Q: What does PBEsol+SOC give for Zr4C2SbSe [P-6m2]?
A: The electron phonon coupling lambda is 0.37, the three lowest branches share of lambda is 40 %, the superconducting temperature is 0.16 K, the superconducting temperature anisotropic is 0.37 K, the superconducting temperature by McMillan's formula is 0.19 K and the superconducting temperature by Allen and Dynes formula is 0.19 K.